{"compound": "rhombohedral LaAlO3", "system": "point defect Mg_{Al}, energetically preferred configuration in each charge state", "method": "HSEsol", "remark": "rough, as the host's stress is far from linear; not checked against measurements", "lowest principal value of the defect elastic dipole, q = -1, Fermi energy at the valence-band maximum (expansion positive) [eV]": 8.3, "intermediate principal value of the elastic dipole tensor (positive = expansive) for charge state -1, Fermi level at the VBM [eV]": 9.4, "largest elastic dipole eigenvalue at charge -1, Fermi energy at the valence-band maximum (positive if the lattice expands) [eV]": 9.4}
{"compound": "O4 Si1 Zr1", "space_group": "I4_1/amd, tetragonal", "system": "point defect V_{O}, energetically preferred configuration in each charge state", "method": "HSE06 hybrid DFT", "remark": "not checked against measurements", "acceptor ionization energy (0/1-) [eV]": 5.92, "linear pressure coefficient of ε(0/-1) − E_VBM [meV/GPa]": 22, "pressure derivative of the (0/-1) level depth below the conduction-band minimum [meV/GPa]": 6}